CH3CHCH/W(110) | rev-vdW-DF2 (remark: some starts fell apart, so it may be short-lived) | shortest bond from adsorbate C to surface W 2.21 Å | shortest bond from adsorbate H to surface W 1.99 Å | longest C-H bond length within the adsorbate 1.17 Å | longest C-C bond length within the adsorbate 1.53 Å